scalar-relativistic r²SCAN run on an isolated pair of neutral Li and Bi atoms, lowest electronic state found finished: HOMO energy at 0.125 Å = -7.60 eV, HOMO energy at 0.15 Å = -7.52 eV, HOMO energy at 0.2 Å = -7.49 eV, HOMO energy at 0.25 Å = -7.40 eV, HOMO energy at 0.3 Å = -7.20 eV, HOMO energy at 0.35 Å = -7.01 eV
scalar-relativistic r²SCAN run on neutral Ar atom interacting with a neutral Fe atom in vacuum, lowest-lying electronic state obtained finished: HOMO energy at 0.5 Å = -4.72 eV, HOMO energy at 0.6 Å = -5.48 eV, HOMO energy at 0.7 Å = -6.33 eV, HOMO energy at 0.8 Å = -5.95 eV, HOMO energy at 0.9 Å = -5.49 eV, HOMO energy at 1 Å = -5.17 eV
scalar-relativistic r²SCAN run on neutral In atom interacting with a neutral La atom in vacuum, lowest-lying electronic state obtained finished: HOMO energy at 2.4 Å = -3.36 eV, HOMO energy at 2.6 Å = -3.25 eV, HOMO energy at 2.8 Å = -3.20 eV
scalar-relativistic r²SCAN run on an isolated pair of neutral B and Zn atoms, lowest electronic state found finished: HOMO energy at 0.1 Å = -6.96 eV, HOMO energy at 0.125 Å = -6.79 eV, HOMO energy at 0.15 Å = -6.53 eV, HOMO energy at 0.2 Å = -6.15 eV, HOMO energy at 0.25 Å = -6.08 eV, HOMO energy at 0.3 Å = -6.10 eV
scalar-relativistic r²SCAN run on an isolated pair of neutral F and Pb atoms, lowest electronic state found finished: HOMO energy at 0.25 Å = -2.51 eV, HOMO energy at 0.3 Å = -2.61 eV, HOMO energy at 0.35 Å = -3.31 eV, HOMO energy at 0.4 Å = -4.48 eV, HOMO energy at 0.45 Å = -4.89 eV, HOMO energy at 0.5 Å = -4.66 eV
scalar-relativistic r²SCAN run on neutral Mg atom interacting with a neutral Xe atom in vacuum, lowest-lying electronic state obtained finished: HOMO energy at 0.5 Å = -2.77 eV, HOMO energy at 0.6 Å = -3.57 eV, HOMO energy at 0.7 Å = -3.05 eV, HOMO energy at 0.8 Å = -2.99 eV, HOMO energy at 0.9 Å = -2.98 eV, HOMO energy at 1 Å = -2.98 eV
scalar-relativistic r²SCAN run on neutral Nb atom interacting with a neutral Mo atom in vacuum, lowest-lying electronic state obtained finished: HOMO energy at 0.7 Å = -2.23 eV, HOMO energy at 0.8 Å = -2.49 eV, HOMO energy at 0.9 Å = -2.78 eV, HOMO energy at 1 Å = -2.84 eV, HOMO energy at 1.1 Å = -2.85 eV, HOMO energy at 1.2 Å = -2.89 eV
scalar-relativistic r²SCAN run on neutral Sr atom interacting with a neutral Te atom in vacuum, lowest-lying electronic state obtained finished: HOMO energy at 1.3 Å = -3.26 eV, HOMO energy at 1.4 Å = -3.01 eV, HOMO energy at 1.5 Å = -3.43 eV, HOMO energy at 1.6 Å = -3.45 eV, HOMO energy at 1.8 Å = -3.41 eV, HOMO energy at 2 Å = -3.60 eV
scalar-relativistic r²SCAN run on neutral Cu atom interacting with a neutral Sb atom in vacuum, lowest-lying electronic state obtained finished: HOMO energy at 2.2 Å = -5.21 eV
scalar-relativistic r²SCAN run on neutral Rb atom interacting with a neutral Au atom in vacuum, lowest-lying electronic state obtained finished: HOMO energy at 0.35 Å = -4.49 eV, HOMO energy at 0.4 Å = -3.09 eV, HOMO energy at 0.45 Å = -2.23 eV, HOMO energy at 0.5 Å = -2.81 eV, HOMO energy at 0.6 Å = -2.61 eV, HOMO energy at 0.7 Å = -2.20 eV
scalar-relativistic r²SCAN run on neutral Pd atom interacting with a neutral I atom in vacuum, lowest-lying electronic state obtained finished: HOMO energy at 1.4 Å = -5.56 eV, HOMO energy at 1.5 Å = -5.40 eV, HOMO energy at 1.6 Å = -5.33 eV, HOMO energy at 1.8 Å = -5.32 eV, HOMO energy at 2 Å = -5.39 eV, HOMO energy at 2.2 Å = -5.50 eV
scalar-relativistic r²SCAN run on neutral H atom interacting with a neutral Li atom in vacuum, lowest-lying electronic state obtained finished: HOMO energy at 0.05 Å = -5.69 eV, HOMO energy at 0.07 Å = -5.65 eV, HOMO energy at 0.1 Å = -5.60 eV, HOMO energy at 0.125 Å = -5.55 eV, HOMO energy at 0.15 Å = -5.48 eV, HOMO energy at 0.2 Å = -5.31 eV
scalar-relativistic r²SCAN run on neutral P atom interacting with a neutral Lu atom in vacuum, lowest-lying electronic state obtained finished: HOMO energy at 2 Å = -4.76 eV, HOMO energy at 2.2 Å = -4.54 eV
scalar-relativistic r²SCAN run on neutral Co atom interacting with a neutral Lu atom in vacuum, lowest-lying electronic state obtained finished: HOMO energy at 0.7 Å = -2.85 eV, HOMO energy at 0.8 Å = -3.13 eV, HOMO energy at 0.9 Å = -3.24 eV, HOMO energy at 1 Å = -3.30 eV, HOMO energy at 1.1 Å = -3.37 eV, HOMO energy at 1.2 Å = -3.45 eV
scalar-relativistic r²SCAN run on neutral Tc atom interacting with a neutral Cd atom in vacuum, lowest-lying electronic state obtained finished: HOMO energy at 0.35 Å = -5.27 eV, HOMO energy at 0.4 Å = -4.09 eV, HOMO energy at 0.45 Å = -4.13 eV, HOMO energy at 0.5 Å = -4.71 eV, HOMO energy at 0.6 Å = -4.39 eV, HOMO energy at 0.7 Å = -3.94 eV
scalar-relativistic r²SCAN run on neutral Mo atom interacting with a neutral Ag atom in vacuum, lowest-lying electronic state obtained finished: HOMO energy at 0.3 Å = -4.84 eV, HOMO energy at 0.35 Å = -4.13 eV, HOMO energy at 0.4 Å = -4.13 eV, HOMO energy at 0.45 Å = -4.03 eV, HOMO energy at 0.5 Å = -4.99 eV, HOMO energy at 0.6 Å = -4.19 eV